DFT results

With r2SCAN, we obtain for a Ga atom (bonded to 4 O; 3.59 Å from the defect) at interstitial H (charge -1; as a hydroxyl; nearest metals Zn at 2.3 Å, Zn at 2.4 Å, Ga at 2.5 Å, Ga at 2.6 Å and In at 2.6 Å) in amorphous indium gallium zinc oxide with an atomic ratio of In:Ga:Zn = 3:1:1 (remark: not checked against measurements; a learned potential made the glass; it may ionize in a larger cell; metals trap two of the electrons, and in HSE06 such forms are almost never as stable as charge +1; without the cell's charged background, about 0.2 eV higher per unit of positive charge; with the core hole its sign may differ) an initial-state contribution to the Ga 1s binding energy shift from the average over Ga atoms in the defect-free film of 0.07 eV and a Ga 1s binding energy shift in the initial-state approximation, relative to the same atom without the defect of 0.02 eV.
With r2SCAN, we obtain for a Ga atom (neighbours O at 1.88, 1.89, 1.99 and 2.23 Å; H at 1.64 Å; nearest metal Zn at 2.93 Å; 1.64 Å from the defect) at an O vacancy holding one H (charge -1; as H on metal; the missing O was bonded to 1 In, 1 Ga and 1 Zn; nearest metals In at 2.2 Å, In at 2.6 Å, Ga at 3.3 Å, Zn at 3.6 Å and Ga at 3.8 Å) in amorphous indium gallium zinc oxide with an atomic ratio of In:Ga:Zn = 2:1:1 (remark: not checked against measurements; a learned potential made the glass; it may ionize in a larger cell; metals trap two of the electrons, and in HSE06 such forms are almost never as stable as charge +1; includes a lasting rearrangement of the glass; without the cell's charged background, about 0.2 eV higher per unit of positive charge; with the core hole its sign may differ) an initial-state contribution to the Ga 1s binding energy shift from the average over Ga atoms in the defect-free film of -0.18 eV and a Ga 1s binding energy shift in the initial-state approximation, relative to the same atom without the defect of 0.13 eV.
With r2SCAN, we obtain for a Ga atom (neighbours O at 1.84, 1.85, 1.86 and 1.86 Å; nearest metal In at 3.04 Å; 1.95 Å from the defect) at an O vacancy (charge +2; the missing O was bonded to 2 In, 1 Ga and 1 Zn; nearest metals Zn at 1.9 Å, Ga at 2.0 Å, In at 2.3 Å, In at 3.1 Å and In at 3.6 Å) in low-density a-InGaZnO4 (ρ = 5.24 g/cm³) (remark: not checked against measurements; a learned potential made the glass; includes a lasting rearrangement of the glass; without the cell's charged background, about 0.2 eV higher per unit of positive charge; with the core hole its sign may differ) an initial-state contribution to the Ga 1s binding energy shift from the average over Ga atoms in the defect-free film of -0.56 eV and a Ga 1s binding energy shift in the initial-state approximation, relative to the same atom without the defect of -0.64 eV.
With r2SCAN, we obtain for a Ga atom (bonded to 4 O; 2.37 Å from the defect) at interstitial H (charge -1; as a hydroxyl; nearest metals Ga at 2.4 Å, In at 2.6 Å, In at 2.7 Å, In at 2.8 Å and In at 3.2 Å) in amorphous indium gallium zinc oxide with an atomic ratio of In:Ga:Zn = 4:1:1 (remark: not checked against measurements; a learned potential made the glass; metals trap two of the electrons, and in HSE06 such forms are almost never as stable as charge +1; includes a lasting rearrangement of the glass; without the cell's charged background, about 0.2 eV higher per unit of positive charge; with the core hole its sign may differ) an initial-state contribution to the Ga 1s binding energy shift from the average over Ga atoms in the defect-free film of 0.25 eV and a Ga 1s binding energy shift in the initial-state approximation, relative to the same atom without the defect of 0.36 eV.
With r2SCAN, we obtain for a Ga atom (bonded to 4 O; 2.84 Å from the defect) at an O vacancy holding one H (charge +1; as H on metal; the missing O was bonded to 3 In and 1 Ga; nearest metals In at 2.0 Å, In at 2.2 Å, In at 2.3 Å, Ga at 2.8 Å and Zn at 3.2 Å) in amorphous indium gallium zinc oxide with an atomic ratio of In:Ga:Zn = 3:1:2 (remark: not checked against measurements; a learned potential made the glass; without the cell's charged background, about 0.2 eV higher per unit of positive charge; with the core hole its sign may differ) an initial-state contribution to the Ga 1s binding energy shift from the average over Ga atoms in the defect-free film of 0.10 eV and a Ga 1s binding energy shift in the initial-state approximation, relative to the same atom without the defect of 0.06 eV.
Calculations on a Ga atom (bonded to 5 O; 2.97 Å from the defect) at interstitial H (charge -1; as H on metal; nearest metals In at 2.0 Å, Ga at 2.1 Å, In at 2.2 Å, Ga at 2.6 Å and Ga at 3.0 Å) in amorphous In-Ga-Zn oxide (In:Ga:Zn = 2:2:1) with r2SCAN (remark: not checked against measurements; a learned potential made the glass; usually not the lowest form at this charge; without the cell's charged background, about 0.2 eV higher per unit of positive charge; with the core hole its sign may differ) yield an initial-state contribution to the Ga 1s binding energy shift from the average over Ga atoms in the defect-free film of 0.19 eV and a Ga 1s binding energy shift in the initial-state approximation, relative to the same atom without the defect of -0.07 eV.
Calculations on a Ga atom (bonded to 4 O; 3.51 Å from the defect) at interstitial H (charge +1; as a hydroxyl; nearest metals Ga at 2.3 Å, In at 2.5 Å, In at 2.5 Å, Ga at 2.7 Å and Ga at 2.9 Å) in amorphous In-Ga oxide (In:Ga = 1:2) with r2SCAN (remark: not checked against measurements; a learned potential made the glass; without the cell's charged background, about 0.2 eV higher per unit of positive charge; with the core hole its sign may differ) yield an initial-state contribution to the Ga 1s binding energy shift from the average over Ga atoms in the defect-free film of 0.17 eV and a Ga 1s binding energy shift in the initial-state approximation, relative to the same atom without the defect of 0.10 eV.
With r2SCAN, we obtain for a Ga atom (bonded to 4 O; to 5 O without the defect; 3.61 Å from the defect) at an O vacancy holding two H (charge 0; as two H on metals; the missing O was bonded to 2 In, 1 Ga and 1 Zn; nearest metals In at 1.6 Å, Ga at 1.8 Å, Zn at 2.7 Å, In at 3.3 Å and Ga at 3.8 Å) in amorphous In-Ga-Zn oxide (In:Ga:Zn = 1:3:2) (remark: not checked against measurements; a learned potential made the glass; the structure isn't a minimum in HSE06; includes a lasting rearrangement of the glass; with the core hole its sign may differ) an initial-state contribution to the Ga 1s binding energy shift from the average over Ga atoms in the defect-free film of -0.41 eV and a Ga 1s binding energy shift in the initial-state approximation, relative to the same atom without the defect of 0.11 eV.
With r2SCAN, we obtain for a Ga atom (bonded to 4 O; to 5 O without the defect; 2.16 Å from the defect) at an O vacancy holding two H (charge +2; as one H on metal and a hydroxyl; the missing O was bonded to 1 In and 2 Ga; nearest metals In at 2.0 Å, Ga at 2.2 Å, Ga at 2.2 Å, Ga at 3.2 Å and In at 3.3 Å) in a-InGaO (In:Ga = 1:1) (remark: not checked against measurements; a learned potential made the glass; the structure isn't a minimum in HSE06; without the cell's charged background, about 0.2 eV higher per unit of positive charge; with the core hole its sign may differ) an initial-state contribution to the Ga 1s binding energy shift from the average over Ga atoms in the defect-free film of 0.53 eV and a Ga 1s binding energy shift in the initial-state approximation, relative to the same atom without the defect of 0.22 eV.
Calculations on a Ga atom (bonded to 5 O; to 4 O without the defect; 2.51 Å from the defect) at interstitial H (charge -1; as a hydroxyl; nearest metals Ga at 2.3 Å, Zn at 2.4 Å, Ga at 2.5 Å, Ga at 2.6 Å and Ga at 2.7 Å) in a-GaZnO (Ga:Zn = 5:1) with r2SCAN (remark: not checked against measurements; a learned potential made the glass; metals trap two of the electrons, and in HSE06 such forms are almost never as stable as charge +1; includes a lasting rearrangement of the glass; without the cell's charged background, about 0.2 eV higher per unit of positive charge; with the core hole its sign may differ) yield an initial-state contribution to the Ga 1s binding energy shift from the average over Ga atoms in the defect-free film of 0.37 eV and a Ga 1s binding energy shift in the initial-state approximation, relative to the same atom without the defect of 0.08 eV.
Calculations on a Ga atom (bonded to 5 O; 3.46 Å from the defect) at an O vacancy holding one H (charge -1; as H on metal; the missing O was bonded to 1 In and 2 Ga; nearest metals Ga at 1.7 Å, In at 1.8 Å, Ga at 2.3 Å, Ga at 3.2 Å and Ga at 3.3 Å) in amorphous indium gallium zinc oxide with an atomic ratio of In:Ga:Zn = 1:4:1 with r2SCAN (remark: not checked against measurements; a learned potential made the glass; metals trap two of the electrons, and in HSE06 such forms are almost never as stable as charge +1; without the cell's charged background, about 0.2 eV higher per unit of positive charge; with the core hole its sign may differ) yield an initial-state contribution to the Ga 1s binding energy shift from the average over Ga atoms in the defect-free film of -0.28 eV and a Ga 1s binding energy shift in the initial-state approximation, relative to the same atom without the defect of 0.09 eV.
Calculations on a Ga atom (bonded to 4 O; to 5 O without the defect; 2.45 Å from the defect) at an O vacancy holding one H (charge -1; as H on metal; the missing O was bonded to 3 Ga; nearest metals Ga at 1.6 Å, Ga at 1.9 Å, Ga at 2.4 Å, Ga at 3.2 Å and Ga at 3.5 Å) in Ga2O3 in the amorphous phase with r2SCAN (remark: not checked against measurements; a learned potential made the glass; metals trap two of the electrons, and in HSE06 such forms are almost never as stable as charge +1; without the cell's charged background, about 0.2 eV higher per unit of positive charge; with the core hole its sign may differ) yield an initial-state contribution to the Ga 1s binding energy shift from the average over Ga atoms in the defect-free film of -0.29 eV and a Ga 1s binding energy shift in the initial-state approximation, relative to the same atom without the defect of 0.26 eV.
With r2SCAN, we obtain for a Ga atom (bonded to 4 O; 3.10 Å from the defect) at an O vacancy holding one H (charge -1; as H on metal; the missing O was bonded to 2 In, 1 Ga and 1 Zn; nearest metals Ga at 2.1 Å, In at 2.1 Å, Zn at 2.4 Å, In at 2.5 Å and In at 3.6 Å) in amorphous indium gallium zinc oxide with an atomic ratio of In:Ga:Zn = 3:2:1 (remark: not checked against measurements; a learned potential made the glass; metals trap two of the electrons, and in HSE06 such forms are almost never as stable as charge +1; includes a lasting rearrangement of the glass; without the cell's charged background, about 0.2 eV higher per unit of positive charge; with the core hole its sign may differ) an initial-state contribution to the Ga 1s binding energy shift from the average over Ga atoms in the defect-free film of -0.33 eV and a Ga 1s binding energy shift in the initial-state approximation, relative to the same atom without the defect of -0.22 eV.
With r2SCAN, we obtain for a Ga atom (bonded to 4 O; 2.37 Å from the defect) at interstitial H (charge -1; as a hydroxyl; nearest metals Ga at 2.4 Å, In at 2.7 Å, In at 2.8 Å, Zn at 3.0 Å and In at 3.0 Å) in amorphous indium gallium zinc oxide with an atomic ratio of In:Ga:Zn = 1:1:2 (remark: not checked against measurements; a learned potential made the glass; it may ionize in a larger cell; metals trap two of the electrons, and in HSE06 such forms are almost never as stable as charge +1; includes a lasting rearrangement of the glass; without the cell's charged background, about 0.2 eV higher per unit of positive charge; with the core hole its sign may differ) an initial-state contribution to the Ga 1s binding energy shift from the average over Ga atoms in the defect-free film of 0.19 eV and a Ga 1s binding energy shift in the initial-state approximation, relative to the same atom without the defect of 0.04 eV.
With r2SCAN, we obtain for a Ga atom (bonded to 4 O; 2.80 Å from the defect) at interstitial H (charge -1; as a hydroxyl; nearest metals Ga at 2.4 Å, Ga at 2.5 Å, In at 2.7 Å, Ga at 2.8 Å and In at 3.0 Å) in a-InGaO (In:Ga = 3:1) (remark: not checked against measurements; a learned potential made the glass; it may ionize in a larger cell; metals trap two of the electrons, and in HSE06 such forms are almost never as stable as charge +1; includes a lasting rearrangement of the glass; without the cell's charged background, about 0.2 eV higher per unit of positive charge; with the core hole its sign may differ) an initial-state contribution to the Ga 1s binding energy shift from the average over Ga atoms in the defect-free film of -0.25 eV and a Ga 1s binding energy shift in the initial-state approximation, relative to the same atom without the defect of -0.30 eV.
Calculations on a Ga atom (bonded to 4 O; 3.85 Å from the defect) at an O vacancy (charge 0; the missing O was bonded to 3 Ga; nearest metals Ga at 1.5 Å, Ga at 1.6 Å, Ga at 2.3 Å, In at 3.1 Å and Ga at 3.4 Å) in a-InGaO (In:Ga = 1:5) with r2SCAN (remark: not checked against measurements; a learned potential made the glass; with the core hole its sign may differ) yield an initial-state contribution to the Ga 1s binding energy shift from the average over Ga atoms in the defect-free film of 0.46 eV and a Ga 1s binding energy shift in the initial-state approximation, relative to the same atom without the defect of -0.12 eV.
With r2SCAN, we obtain for a Ga atom (bonded to 4 O; 3.40 Å from the defect) at interstitial H (charge +1; as a hydroxyl; nearest metals Ga at 2.4 Å, Ga at 2.5 Å, Ga at 2.8 Å, Ga at 2.8 Å and In at 3.2 Å) in amorphous indium gallium zinc oxide with an atomic ratio of In:Ga:Zn = 2:3:1 (remark: not checked against measurements; a learned potential made the glass; without the cell's charged background, about 0.2 eV higher per unit of positive charge; with the core hole its sign may differ) an initial-state contribution to the Ga 1s binding energy shift from the average over Ga atoms in the defect-free film of 0.56 eV and a Ga 1s binding energy shift in the initial-state approximation, relative to the same atom without the defect of 0.07 eV.
Calculations on a Ga atom (bonded to 4 O; 3.17 Å from the defect) at an O vacancy holding two H (charge +2; as one H on metal and a hydroxyl; the missing O was bonded to 2 In, 1 Ga and 1 Zn; nearest metals Zn at 2.0 Å, Ga at 2.1 Å, In at 2.5 Å, In at 2.9 Å and Ga at 3.2 Å) in amorphous indium gallium zinc oxide with an atomic ratio of In:Ga:Zn = 1:2:1 with r2SCAN (remark: not checked against measurements; a learned potential made the glass; without the cell's charged background, about 0.2 eV higher per unit of positive charge; with the core hole its sign may differ) yield an initial-state contribution to the Ga 1s binding energy shift from the average over Ga atoms in the defect-free film of 0.20 eV and a Ga 1s binding energy shift in the initial-state approximation, relative to the same atom without the defect of 0.18 eV.